Simulation summary

r2SCAN run on La3IrSi3 [C2/m] finished: formation energy = -0.88 eV/atom
r2SCAN run on VCrIrAl [F-43m] finished: formation energy = -0.54 eV/atom
r²SCAN+rVV10 run on LaBi3O4I4 [Amm2] finished: formation energy = -1.59 eV/atom
r2SCAN run on TaNbO5 [Pnma] finished: formation energy = -2.90 eV/atom
r2SCAN run on Ti2Ir5GaB2 [P4/mbm] finished: formation energy = -0.72 eV/atom
r²SCAN+rVV10 run on Ba2NiNpS5 [Cmc21] finished: formation energy = -1.83 eV/atom
r²SCAN+rVV10 run on C9H13Cl3N2O [P-1] finished: formation energy = -0.24 eV/atom
r2SCAN run on Ir2TiAl [I4/mmm] finished: formation energy = -1.08 eV/atom